At the r²SCAN+rVV10//rev-vdW-DF2 level, an adlayer of NO on Si-terminated hexagonal MoSi2(10-11) (1.07 nm² cell) (remark: not checked against measurements; the surface itself rearranges; at best metastable in rev-vdW-DF2; a structure isn't fully relaxed) shows a mean adsorption energy per adsorbate (negative if bound) (10.3 per nm²) of -1.76 eV.
At the DFT-HSE06 level, m-ZrO₂ (space group P21/c) with substitutional La at 12.5% and Ti at 6.25% of cation sites plus charge-compensating vacancies at 3.12% of O sites (stress-free, one quasi-random Zr26La4Ti2O62 cell) (remark: not checked against measurements) shows a theoretical band gap (counting any defect levels) of 4.72 eV.
At the DFT-r2SCAN level, an Ru atom inserted into amorphous Si₄O₅N₂ (charge -1, Fermi level at mid-gap, mean over cells' lowest sites) (remark: not checked against measurements; a learned potential made the glass) shows a solution energy (against bulk Ru) of 3.40 eV and a solution energy (against a free Ru atom) of -2.87 eV.
At the DFT-HSE06 level, the Feᵢ defect in monoclinic hafnium dioxide in P2₁/c, monoclinic (charge 0, spin 1, about C1 symmetry, nucleus: Hf with 7 O at 2.09 to 2.25 Å and 1 Fe at 2.62 Å, 2.62 Å from the atom with the most spin) (remark: hardly checked against measurements for such a metal; the orbital term is left out, and may be large; the isotropic part lacks core polarization) shows an isotropic ¹⁷⁷Hf hyperfine coupling a of -10.9 MHz and an axial ¹⁷⁷Hf hyperfine coupling b (A∥ = a + 2b) of -1.20 MHz.
According to HSE06 on r²SCAN geometries, a Ga atom (bonded to 4 O at 1.81 to 1.86 Å) in amorphous InGaZnO₄ with a low mass density of 5.24 g cm⁻³ (defect-free, quenched sample 4) (remark: such values missed their lab check; a learned potential made the glass) has a quadrupole coupling C_Q of ⁷¹Ga of 16.5 MHz.
At the DFT-r2SCAN level, an In atom (with a share of the trapped electrons; neighbours O at 2.10, 2.17, 2.31 and 2.37 Å; nearest metal In at 2.78 Å; 2.68 Å from the defect) at interstitial H (charge -1; as a hydroxyl; nearest metals Ga at 2.5 Å, In at 2.7 Å, Ga at 2.8 Å, In at 3.1 Å and Ga at 3.3 Å) in amorphous In-Ga oxide (In:Ga = 1:1) (remark: a learned potential made the glass; it may ionize in a larger cell; metals trap two of the electrons, and in HSE06 such forms are almost never as stable as charge +1; includes a lasting rearrangement of the glass) shows a gain of s electrons in the atom's sphere (relative to the same atom without the defect) of 0.17.
At the r²SCAN + spin-orbit coupling + Boltzmann transport with a constant relaxation time level, Zr5Sn3N in P63/mcm (r2SCAN structure) (remark: the same calculation in r2SCAN missed its lab check on Hall coefficients for a constant mean free path) shows an ordinary weak-field Hall coefficient at 295 K (negative if electron-like) (field along a) of 0.150 ×10⁻¹⁰ m³/C, an ordinary weak-field Hall coefficient at 295 K (negative if electron-like) (field along c) of 7.90 ×10⁻¹⁰ m³/C and an ordinary weak-field Hall coefficient at 295 K (negative if electron-like) (averaged over directions) of 2.73 ×10⁻¹⁰ m³/C.
According to DFT-r2SCAN, a Si dangling bond (backed by two Ge and one O) with added SH near the interface of HfO2/SiO2 on Si0.75Ge0.25(001) strained to Si (0.4 Å into the Si0.75Ge0.25 from interface 4, the lower (001) face of Si0.75Ge0.25 against SiO2) (remark: one site in one model; the site was built around H, so may be tight; a lower structure may be missing; not checked against measurements) has a binding energy (positive if bound) relative to a free SH radical (charge 0 before and after) of 3.60 eV, a binding energy (positive if bound) relative to a free SH radical (Fermi level at the VBM of Si0.75Ge0.25) of 3.60 eV, a binding energy (positive if bound) relative to a free SH radical (Fermi level at mid-gap of Si0.75Ge0.25) of 3.60 eV and a binding energy (positive if bound) relative to a free SH radical (Fermi level at the CBM of Si0.75Ge0.25) of 3.51 eV.
According to HSE06-D3(BJ)//r²SCAN+rVV10, the reaction In (second layer) + Ge (top layer) → In (top layer) + Ge (second layer) (direct exchange between the top two layers; the two bonded atoms swap places directly, with no adatom or vacancy to help) on clean (001) surface of germanium with 2×1 periodicity (2.56 nm² cell) (remark: not checked against measurements) has a reaction energy of -0.54 eV and a reaction energy (to the product, at the best site found) of -0.64 eV.
At the DFT-HSE06 level, Au on Cd's site in zinc-blende CdTe in F-43m shows a zero phonon line (electron capture at charge 0) of 1.19 eV, a relaxation energy (electron capture at charge 0) of 0.13 eV, an emission peak if radiative (electron capture at charge 0) of 1.06 eV and an emission width at 300 K (electron capture at charge 0) of 0.20 eV.
According to DFT-PBEsol, the band of the bend of GeH bonded to three Si (mixed with the bend of GeH bonded to two Ge and Si; 2 modes per cell) on Si0.5Ge0.5(100), with OH on each dimer's Si and H on its Ge, on alternate sides of the row (1.2 nm² cell) (remark: one random arrangement of the alloy) has a harmonic wavenumber (intensity-weighted mean) of 538 cm-1.
At the DFT-HSE06 level, the Ag(Si)–Hᵢ complex in elemental silicon (Si) (net spin 2 μB at charge 0 and 1 μB at charge -1) (remark: the spin is unsure) shows a transition level above valence band (0/-1) of 0.76 eV and a transition level below conduction band (0/-1) of 0.38 eV.
According to RPBE on r²SCAN geometries, Ta on Mo's site at the coherent twin boundary on (112) in Mo in Im-3m (remark: not checked against measurements) has a segregation energy (on the site nearest the fault plane, negative if bound) of 0.022 eV.
According to harmonic transition-state theory on optB88-vdW//rev-vdW-DF2, the bond-breaking step that turns adsorbed Al(C₂H₅)Cl into adsorbed Al(C₂H₅) plus chlorine adatom on Al/Sc-terminated Al₃Sc(111) (remark: the same calculation in rev-vdW-DF2 missed its lab check on barriers) has a log10 of the forward rate constant in s⁻¹ (200 °C) of 10.6, a log10 of the forward rate constant in s⁻¹ (300 °C) of 10.9, a log10 of the forward rate constant in s⁻¹ (400 °C) of 11.2 and a log10 of the backward rate constant in s⁻¹ (300 °C, per site at unit coverages) of 11.4.
At the ωB97X-D3(BJ) level, the product complex (PC) for the ligand exchange Al(CH₃)₂Cl(g) + SiH₂Cl₂(g) → Al(CH₃)Cl₂(g) + SiH₂ClCH₃(g) (singlet) shows an entropy at 298 K and 1 bar relative to the separated reactants of -166.9 J/(mol K), a Al-Cl distance (additional bond between the two reactants) of 2.45 Å, a Al-Cl Mayer bond order (additional bond between the two reactants) of 0.42 and a total Hirshfeld charge on the first reactant's atoms of -0.02 e.
According to r²SCAN on HSE06 geometries, the N(O)–P(Si) complex in alpha-quartz silicon(IV) oxide (charge +1, spin 1/2, about C1 symmetry) has a net spin on all the N atoms of 0.82 electrons, a net spin on all the O atoms of 0.18 electrons, a net spin on all the P atoms of 0.00 electrons and a net spin on all the Si atoms of 0.00 electrons.
According to one-shot HSE06 on r²SCAN+rVV10 orbitals and geometries, a free-standing (111) film of 5 cation layers cut from polar orthorhombic (Pca21) ZrO2 (polar axis c, with 5 H2O taken up on each face per 46 Å² cell) (remark: the same calculation in r2SCAN+rVV10 missed its lab check; includes the effect of the field from its faces' net charge) has an energy change from the bare film (per H2O taken up, negative if favorable) of -0.873 eV.
According to ωB97X-D3(BJ), the CuCl + SiCl₃ → Cu + SiCl₄ abstraction channel in the gas phase has a Cu-Cl distance (reacting bond in the first reactant) of 2.08 Å, a Cu-Cl Mayer bond order (reacting bond in the first reactant) of 0.94 and a Hirshfeld charge on the Cu in the first reactant of 0.42 e.
According to transition-state theory on optB88-vdW//r²SCAN+rVV10, the reaction Ru(PhEt)(Et-chd) → Ru(PhEt)* + Et-chd* (Ru(PhEt)(Et-chd) = (1-ethyl-1,4-cyclohexadiene)(ethylbenzene)ruthenium) at a full inhibitor layer of bis(dimethylamino)dimethylsilane (bound by SiMe2(NMe2)2 → SiC6H17N2* + ½ H2; 1.9 per nm²), less one molecule per cell, on bare Ru(0001) surface (1.57 nm² cell, gas at 10 Pa) (remark: not checked against measurements; with estimated vibrations) has a Arrhenius activation energy of the reaction from the adsorbed state (250 °C) of 0.81 eV, a log10 of the rate constant of the reaction from the adsorbed state in s⁻¹ (250 °C) of 5.2 and a log10 of the forward rate per site in s⁻¹, ignoring the reverse reaction (250 °C) of 4.1.
At the HSE06 on r²SCAN geometries level, an In atom (neighbours O at 2.09, 2.13, 2.16, 2.19 and 2.24 Å; nearest metal Zn at 2.97 Å; 3.26 Å from the defect) at interstitial H (charge 0; as H on metal; nearest metals Zn at 1.6 Å, Zn at 1.8 Å, In at 2.7 Å, Zn at 2.9 Å and Zn at 2.9 Å) in amorphous In-Zn-O with In:Zn = 1:5 (remark: a learned potential made the glass; the structure isn't a minimum in HSE06; this form is never the stable one in HSE06) shows a net s spin on the atom (in its PAW sphere) of -0.002 electrons, a net p spin on the atom (in its PAW sphere) of -0.002 electrons and a net d spin on the atom (in its PAW sphere) of 0.000 electrons.
At the CCSD(T)//ωB97X-D3(BJ) level, the gas-phase dissociative ionization e⁻ + TeMe(vinyl) → TeMe⁺ + C2H3 + 2 e⁻ (remark: not checked against measurements) shows a thermochemical threshold energy at 0 K of 10.95 eV.
According to DFT-HSE06, an N vacancy near the interface of Al2O3 on GaN(0001) (0.9 Å into the GaN from interface 2, the N face, (000-1), of GaN against Al2O3, at a site bonded to 1 Al + 3 Ga) (remark: one site in one model; a metastable level; this method missed its lab check) has a transition level above valence band of GaN (+2/+1) of 0.74 eV, a transition level below conduction band of GaN (+2/+1) of 2.47 eV, a transition level above valence band of amorphous Al2O3 (+2/+1) of 2.19 eV and a transition level below conduction band of amorphous Al2O3 (+2/+1) of 3.25 eV.
According to PBEsol + Boltzmann transport with a constant relaxation time, Au2Bi in Fd-3m (r2SCAN structure) (remark: the same calculation in r2SCAN missed its lab check on Hall coefficients for a constant mean free path) has an ordinary weak-field Hall coefficient at 295 K (negative if electron-like) of 1.81 ×10⁻¹⁰ m³/C.
At the transition-state theory on rev-vdW-DF2//r²SCAN+rVV10 level, HfCl4 adsorbed on a full inhibitor layer of butyl(dimethylamino)dimethylsilane (bound by SiMe2(nBu)(NMe2) → SiC8H20N* + ½ H2; 2.0 per nm²), less one molecule per cell, on bare W(110) surface (1.48 nm² cell, gas at 10 Pa) (remark: not checked against measurements; it binds more strongly between the inhibitors; with estimated vibrations) shows a log10 of the equilibrium fractional coverage by the intact molecule, ignoring reactions (250 °C) of -8.6.